Task: estimate the PBEsol result for Ti2TaMn (I4/mmm, tetragonal).
Answer: V/N 15 Å³ per atom

Q: What does LDA give for Co3Al (P4/mmm, tetragonal)?
A: The net magnetic moment μ is 0.8 Bohr magnetons per atom.

Task: estimate the r²SCAN result for IrTl2BiO8 (Cmmm).
Answer: V/N 14 Å³ per atom

Q: What does SevenNet-l3i5 (machine-learned potential) give for ThRhAs (P-42m, tetragonal)?
A: The V/N is 23 Å³ per atom.

Task: estimate the BLYP+SOC result for Hf4FeIr3 (I4/mmm).
Answer: average DOS within approximately ±0.2 eV of the Fermi level 0.711 states/eV per atom, largest single-site spin moment (m_max) 1.387 μ_B and highest atom-resolved orbital moment mL in absolute value 0.034 μ_B

Task: estimate the HSE06 result for PbS (lead sulfide) (Amm2, orthorhombic) (+1.5% biaxial strain parallel to (001)).
Answer: out-of-plane strain ε⊥ for the (001) orientation -0.869 %

Task: estimate the TASK result for La4SnPbO10 (P2/m, monoclinic) (uniaxial strain ε = +1.5% along [010]).
Answer: computed band gap 2.1 eV

Task: estimate the PBEsol result for RbCrSe2O8 (P-3, trigonal).
Answer: V/N 15 Å³ per atom

Task: estimate the r²SCAN result for Sc2W2BC2 (P1, triclinic) (-1.6% biaxial strain parallel to (001)).
Answer: average DOS within approximately ±0.4 eV of the Fermi level 0.388 states/eV per atom, strain energy 8.896 meV per atom and avg. in-plane stress (+ = tension) -6.821 GPa

Q: What does PBEsol give for Nb3V3Fe2 (Fmmm) (Fmmm order with 50% unlike pairs)?
A: The average DOS within approximately ±0.2 eV of the Fermi level is 0.755 states/eV per atom and the ΔE relative to the Fmmm ordered structure (75% unlike pairs) is -19.2 meV per atom.

Task: estimate the PBEsol result for AlB2-type hafnium diboride (P6/mmm, hexagonal) (uniaxial strain ε = +2% along [0001]) (remark: without LO-TO splitting).
Answer: highest-frequency Γ mode without LO–TO splitting 835 cm⁻¹

Task: estimate the LDA result for Ca2Co3Cd (R-3m) (spins 120° order).
Answer: net magnetic moment μ 0.0 Bohr magnetons per atom

Task: estimate the r2SCAN+SOC result for CuGe2As3 (Imm2) (remark: doubtful: the average over energy may be far from the value at the Fermi level itself, and can even change the other way).
Answer: average DOS within approximately ±0.2 eV of the Fermi level 0.090 states/eV per atom

Task: estimate the r2SCAN+D3(BJ) result for W2ReSSe5 (Cm, monoclinic) (+3% biaxial strain parallel to (001)).
Answer: maximum distance from Re to its first-shell neighbors 2.548 Å and out-of-plane strain ε⊥ for the (001) orientation -1.944 %

Q: What does rev-vdW-DF2 give for TiW2O8 (P-3m1, trigonal)?
A: The computed minimum direct band gap is 2.501 eV.

Task: estimate the MACE-MPA-0 (machine-learned potential) result for HfMnCoRh (F-43m, cubic) (uniaxial strain ε = -0.5% along [001]).
Answer: V/N 15 Å³ per atom

Q: What does PBEsol give for InGa2Al2P5 (I-4m2, tetragonal)?
A: The frequency of the lowest Γ-point optical mode (negative values denote imaginary frequencies) is 64.39 cm⁻¹.

Q: What does vdW-DF-C09 give for Ni3In2Te2 (C2/m, monoclinic) (+0.5% biaxial strain parallel to (100))?
A: The V/N is 19 Å³ per atom.

Q: What does TPSS give for KTlAu2I4 (I222, orthorhombic)?
A: The computed minimum direct band gap is 2.806 eV.

Task: estimate the HSE06 result for Nb11V (Cmmm, orthorhombic).
Answer: heat of formation 0.0 eV per atom

Q: What does MACE-MPA-0 (machine-learned potential) give for Mg2PdAl (P4/mmm) (-3.6% uniaxial strain along [100])?
A: The strain energy is 2.839 meV per atom and the applied uniaxial stress (σ > 0 for tension) is -1.328 GPa.

Q: What does HSE06 give for Sr6AsP2At3 (C2/m, monoclinic) (C2/m-ordered, unlike-pair fraction 67%)?
A: The a-axis lattice constant is 7.935 Å, the lattice constant b is 13.74 Å, the unit-cell parameter c is 8.449 Å, the density ρ is 4.905 g/cc and the mean nearest-neighbor separation is 3.182 Å.

Task: estimate the TASK result for HfSiO4 (hafnium silicate) (F-43m, cubic).
Answer: computed band gap 7.6 eV
Experimentally, HfSiO4 (amorphous) has a band gap of 6.0 eV.

Task: estimate the PET-OMAD-S (machine-learned potential) result for Cu6PbWS8 (F-43m, cubic).
Answer: polycrystalline longitudinal sound velocity 4.048 km/s, shear sound speed (polycrystalline) 1.996 km/s and ΘD (elastic) 247.3 K